DFT results

Compound	Functional	Result
Cu(110) on a FeSi(110) substrate	r2SCAN+rVV10	minimum distance across the interface d_min 2.36 Å; interfacial dipole shift -0.77 eV
Ir(111) on a trigonal GeO2(10-11) substrate	r2SCAN+rVV10	minimum distance across the interface d_min 1.98 Å
Ba2SnO4(001) on a SiO2(100) (P41212) substrate	r2SCAN+rVV10	minimum distance across the interface d_min 1.59 Å
TaN(10-10) (P-6m2) on a ScNiSb(110) substrate	r2SCAN+rVV10	minimum distance across the interface d_min 2.05 Å; interfacial dipole shift 1.53 eV
PtSb(10-10) on a SiSe2(010) substrate	r2SCAN+rVV10	minimum distance across the interface d_min 3.56 Å; interfacial dipole shift 0.15 eV
MoB2(01-12) on a cubic HfO2(111) substrate	r2SCAN+rVV10	minimum distance across the interface d_min 1.48 Å; interfacial dipole shift -0.15 eV
Ti2AlN(0001) on a NdAlO3(10-11) substrate	r2SCAN+rVV10	minimum distance across the interface d_min 2.04 Å; interfacial dipole shift 1.63 eV
VH2(111) on a Cu2O(111) substrate	r2SCAN+rVV10	minimum distance across the interface d_min 2.02 Å; interfacial dipole shift 0.06 eV